Si₀.₅Ge₀.₅(100)-2×1 capped with one Cl per dimer atom, etch step (*Si)2(*SiCl)GeCl → the surface without it + GeCl2(g) (GeCl2 leaving, with its neighbour's Cl), Ge site with initial d(Ge–Cl) = 2.16 Å and d(Ge–Si) = 2.40, 2.41, 2.46 Å, 1.22 nm² supercell by HSE06-D3(BJ)//r²SCAN+rVV10 (remark: not checked against measurements; one random arrangement of the alloy) -> reaction energy to the separated products, at the best site found 5.26 eV